1. reaction Al(CH3CH(CH2)CH3)2(CH3O)* → Al(CH3CH(CH2)CH3)2* + CH3O* on Al-terminated Al3Ta(110): harmonic transition-state theory on r²SCAN+rVV10//rev-vdW-DF2 (remark: the same calculation in rev-vdW-DF2 missed its lab check on barriers; a bond is so stretched that an adsorbate may be little more than its pieces) log10 of the forward rate constant in s⁻¹ (200 °C) 3.1, log10 of the forward rate constant in s⁻¹ (300 °C) 4.8, log10 of the forward rate constant in s⁻¹ (400 °C) 5.9
2. ZnCl adsorbed on Ni(111): rev-vdW-DF2 net Bader charge on the adsorbate 0.06 e, work function change on adsorption (one adsorbate per 0.85 nm²) 0.94 eV, highest harmonic wavenumber of the adsorbate 408 cm-1
3. amorphous InGaZnO_x (In/Ga/Zn molar ratio 4/1/1), O atom (bonded to 3 In and 1 Zn at 1.97 to 2.16 Å), pristine structure from quench run 3: r2SCAN (remark: such values missed their lab check; a learned potential made the glass) quadrupole coupling C_Q of ¹⁷O 2.06 MHz, field-gradient asymmetry η 0.89
4. L12 Al3Sc (Pm-3m), S on Sc's site: RPBE (remark: not checked against measurements) relaxation volume 7.0 Å³, slope of the formation energy with tensile biaxial strain in the (001) plane (minimum over orientations) -116 meV/%, slope of the formation energy with tensile biaxial strain in the (001) plane (maximum over orientations) -28 meV/%, slope of the formation energy with tensile strain under uniaxial stress along [100] (minimum over orientations) -48 meV/%, slope of the formation energy with tensile strain under uniaxial stress along [100] (maximum over orientations) 25 meV/%
5. wz-AlN with a cation-site Gd concentration of 16.7%, film orientation (0001), -3% biaxial strain, single quasi-random Al40Gd8N48 supercell, lowest unconstrained path located for switching 48 formula units: PBEsol (remark: not checked against measurements) switching barrier 64.2 meV per formula unit
6. the gas-phase oxidative addition PtCl2(CO)2 + H2O → PtH(OH)Cl2(CO)2: ωB97X-D3(BJ) activation entropy at 298 K and 1 bar (from separated reactants, singlet path) -140.9 J/(mol K), zero-point contribution to the activation enthalpy (from separated reactants, singlet path) -1.9 kJ/mol
7. the gas-phase reaction HfBr(OMe)3 → Hf(OMe)3 + Br: a collision-limit estimate on r²SCAN-D4//PBE0-D3(BJ) (remark: not checked against measurements) log10 of an upper bound on the high-pressure rate constant in s⁻¹ (200 °C) -30.8, log10 of an upper bound on the high-pressure rate constant in s⁻¹ (300 °C) -22.1, log10 of an upper bound on the high-pressure rate constant in s⁻¹ (400 °C) -16.0
8. solid Al(C7H13N)Cl2H (C7H13N has SMILES C1CN2CCC1CC2), molecular crystal, space group P21/c, hypothetical packing copied from the Ga analogue: PBE0-D4//rev-vdW-DF2 (remark: the same calculation in rev-vdW-DF2 missed its lab check on differences between like compounds) static sublimation energy (no vibrations) 99.6 kJ/mol, sublimation enthalpy at 298 K 95.0 kJ/mol, D4 dispersion part of the static sublimation energy 84.1 kJ/mol
9. baddeleyite-type HfO2, carbon interstitial, M_tot = 1 μ_B at q = +3, M_tot = 0 μ_B at q = +2, metastable state at q = +3: r2SCAN (remark: one charge is never the lowest (negative U); such barriers missed their lab check, and real ones can be far lower) classical capture barrier from the configuration-coordinate curves (electron capture at charge +3) 1.36 eV
10. bare Ru(0001), bis(ethylcyclopentadienyl)ruthenium adsorbed on a full inhibitor layer of 1,2,4-triazole (bound by triazole → C2H3N3*; 3.8 per nm²), less one molecule per cell,, 1.57 nm² cell, gas at 10 Pa: transition-state theory on optB88-vdW//r²SCAN+rVV10 (remark: not checked against measurements; with estimated vibrations) log10 of the equilibrium fractional coverage by the intact molecule, ignoring reactions (250 °C) -3.6
11. elementary step Al(CH3)2F* + * → Al(CH3)2* + F* on W(110): RPBE//rev-vdW-DF2 energy of the transition state relative to the gas-phase reactant -0.35 eV
12. hydroxylated α-cristobalite SiO2(101) with 4.9 single silanols per nm², reaction O-H* + Ni(acac)2 → O-Ni(acac)* + Hacac (first ligand exchange), lateral cell area of 1.63 nm²: ωB97M-V//r²SCAN+rVV10 (remark: r2SCAN+rVV10 missed its lab check on barriers; a spin crossing wasn't calculated; its electronic state is in doubt) activation barrier (from the adsorbed state) 0.95 eV, transition-state energy (relative to the separated reactants) -0.47 eV, reverse barrier (from the adsorbed products) 0.25 eV
13. gaseous MoClBr3, name: tribromochloromolybdenum: ωB97M-V//ωB97X-D3(BJ) change in the cation's energy on relaxing from the neutral's geometry -0.15 eV, change in the anion's energy on relaxing from the neutral's geometry -0.75 eV
14. wz-Ga0.75Sc0.25N with a cation-site Gd concentration of 16.7%, fully relaxed, one Ga28Sc12Gd8N48 SQS, lowest unconstrained polarization switching pathway found for 48 f.u.: LDA (remark: not checked against measurements) switching barrier 58.5 meV per formula unit
15. gaseous SnH2(NH2)2, name: diamidodihydridotin: CCSD(T)//ωB97X-D3(BJ) (remark: not checked against measurements) vertical ionization energy 9.11 eV, adiabatic ionization energy 8.59 eV
16. a Si dangling bond (backed by two N and one O) near the interface of Si2N2O on Si(001), 3.5 Å into the amorphous Si2N2O from interface 1, total charge 0, reaction: Si-H + H′2 → Si-H′ + HH′: HSE06 (remark: one path at one site in one model; not checked against measurements) energy of the initial state relative to the neutral passivated site alone and H2 in the gas 0.84 eV, energy of the transition state relative to the neutral passivated site alone and H2 in the gas 2.85 eV, energy of the final state relative to the neutral passivated site alone and H2 in the gas 0.27 eV